First-principles data

vdW-DF2 run on orthorhombic RuCoAl₂ in Cmmm finished: average DOS within approximately ±0.2 eV of the Fermi level = 0.585 states/eV per atom
HSE run on rhombohedral TiW₄ in R3̄m finished: V/N = 15.7 Å3/atom